First-principles data

Task: estimate the DFT-r2SCAN result for Hf2ZrCr3N6 in P-62m.
Answer: formation energy -0.84 eV atom⁻¹

Q: What does DFT-r2SCAN give for HgIn4Sb4S in R3m?
A: The formation energy is -0.24 eV atom⁻¹.

Task: estimate the MS2 result for NaSnF2Br in P21/m (remark: doubtful: it includes the strain energy of another functional's geometry).
Answer: formation energy -1.98 eV atom⁻¹

Task: estimate the AM05 result for Ta2VRu3 in P63/mmc (remark: doubtful: it includes the strain energy of another functional's geometry).
Answer: formation energy -0.22 eV atom⁻¹

Task: estimate the DFT-PBEsol result for Lu3InC in Pm-3m.
Answer: formation energy -0.59 eV atom⁻¹

Task: estimate the DFT-PBEsol result for Mg3WPd12 in P4/mmm.
Answer: formation energy -0.39 eV atom⁻¹

Task: estimate the DFT-r2SCAN result for NiCoSn8 in C222.
Answer: formation energy 0.03 eV atom⁻¹

Task: estimate the DFT-PBEsol result for Sn2CuIn2 in C2/m.
Answer: formation energy 0.02 eV atom⁻¹

Task: estimate the optB88-vdW result for HgSn3TeSe3 in Amm2 (remark: doubtful: it includes the strain energy of another functional's geometry).
Answer: formation energy -0.39 eV atom⁻¹

Q: What does DFT-HSE06 give for CsAlSe2 in C2/c?
A: The formation energy is -1.35 eV atom⁻¹.

Q: What does DFT-PBEsol give for Mg4RuAg3 in P4/mmm?
A: The formation energy is -0.12 eV atom⁻¹.

Task: estimate the WC result for YInGaN3 in Imm2 (remark: doubtful: it includes the strain energy of another functional's geometry).
Answer: formation energy -0.74 eV atom⁻¹

Q: What does LAK give for Pt7Pd in Fm-3m (remark: doubtful: it includes the strain energy of another functional's geometry)?
A: The formation energy is 0.01 eV atom⁻¹.

Q: What does revTPSS give for Fe2MnNi in Fm-3m (remark: doubtful: it includes the strain energy of another functional's geometry)?
A: The formation energy is 0.18 eV atom⁻¹.

Task: estimate the DFT-r2SCAN result for BaBiCuTe3 in Cmcm.
Answer: formation energy -0.81 eV atom⁻¹

Task: estimate the r2SCAN+D3(BJ) result for C11H20N2Se3 in P1 (remark: doubtful: it includes the strain energy of another functional's geometry).
Answer: formation energy -0.09 eV atom⁻¹

Task: estimate the SevenNet-l3i5 (machine-learned potential) result for ZrPt5Cu2 in I4/mmm.
Answer: formation energy -0.61 eV atom⁻¹

Task: estimate the DFT-r2SCAN result for BaAl2ZrO6 in R-3.
Answer: formation energy -3.36 eV atom⁻¹

Q: What does PET-OMAD-S (machine-learned potential) give for ordered Ga2.5Al0.5N2Sb in P3m1?
A: The formation energy is -0.36 eV atom⁻¹.

Q: What does DFT-HSE06 give for CrGa in P4/nmm?
A: The formation energy is 0.54 eV atom⁻¹.

Q: What does DFT (LDA) give for ScSbS2 in C2/c (remark: doubtful: it includes the strain energy of another functional's geometry)?
A: The formation energy is -1.33 eV atom⁻¹.

Q: What does PET-MAD-S 1.6 (machine-learned potential) give for W3Ta7 in C2/m?
A: The formation energy is -0.05 eV atom⁻¹.

Q: What does rVV10 give for C14H10N2 in P21/c?
A: The formation energy is -0.07 eV atom⁻¹.

Q: What does DFT-r2SCAN give for Ba4Ni in Fdd2?
A: The formation energy is 0.02 eV atom⁻¹.